Computed values

We ran r2SCAN meta-GGA on a Zn atom (bonded to 4 O; 3.51 Å from the defect) at interstitial H (charge -1; as H on metal; nearest metals Ga at 1.6 Å, Zn at 2.3 Å, Zn at 2.5 Å, In at 3.1 Å and Ga at 3.1 Å) in amorphous InGaZnO4 generated with a cooling rate of 270 K/ps (remark: such values missed their lab check; a learned potential made the glass; usually not the lowest form at this charge) and found that its quadrupole coupling C_Q of ⁶⁷Zn is 19.1 MHz and its field-gradient asymmetry η is 0.38.